Calculated properties

We ran DFT (PBEsol) on TaAs in P63/mmc, #194 and found that its mean atomic volume is 17.0 Å³/atom.